Rb3Cu5O4 (P-1) was studied in r2SCAN meta-GGA, where its cell volume per atom equals 22.7 Å³/atom.
Within r2SCAN meta-GGA, tetragonal Ag4MgBeSi2Se8 (P-4) is found to have a cell volume per atom of 23.7 Å³/atom.